PET-OMAD-S (machine-learned potential) run on molybdenum(IV) selenide, freestanding sheet, fixed MoS₂ cell (remark: without LO-TO splitting) finished: ω_max(Γ) = 361 cm-1
PBE run on CLi₆O (P6̄m2) finished: volume per atom = 9.8 Å³/atom
LDA run on Ta3Nb3C4 (P3m1) (remark: doubtful: it includes the strain energy of another functional's geometry) finished: enthalpy of formation = -0.41 eV per atom
PBEsol run on zinc metasilicate (Ibam) finished: lattice constant a = 9.372 Å, unit-cell parameter b = 10.92 Å, c-axis length = 5.496 Å, mass density = 3.341 g/cc, mean nearest-neighbor separation = 1.691 Å, minimum distance from Si to its nearest neighbors = 1.628 Å [lab value: ZnSiO3 (ilmenite, R-3): density = 5.253 g/cm³ (X-ray density, powder X-ray diffraction)]
PET-OMat-S (machine-learned potential) run on CdClCsI₂ (Pmmm) finished: isotropic shear modulus μ (Hill approximation) = 8.13 GPa, Hill-averaged Young's modulus = 21.24 GPa, ν_H = 0.306, longitudinal acoustic velocity (polycrystalline average) = 2.535 km s⁻¹, polycrystalline shear wave velocity = 1.341 km s⁻¹, Debye temperature derived from elastic moduli = 131.3 K
r2SCAN+rVV10 run on anatase HfO2 (I41/amd) finished: theoretical band gap E_g = 5.04 eV [lab value: HfO2 (phase not stated): band gap = 5.9 eV]
PBE run on BiLiO₂ (P6₃/mmc) finished: hole effective mass (harmonic mean over directions) = 1.637 m₀
HSE06@PBE run on CdZnTe2 (Cm) finished: theoretical band gap E_g = 1.62 eV
GLLB-SC run on yttrium orthoscandate (P6₃/mmc), [11̄00] axis strained uniaxially by +1.6% (remark: doubtful) finished: hole effective mass (harmonic mean over directions) = 1.748 m₀
PBE run on B₂NP (R3m) finished: volume per atom = 8.9 Å³/atom
PBE run on CSiV (Fdd2), under an applied pressure of 1.5 GPa (remark: doubtful) finished: unit-cell parameter b = 6.926 Å
HSE06@PBE run on Cl₆SiZn, freestanding sheet finished: theoretical E_g^dir = 5.362 eV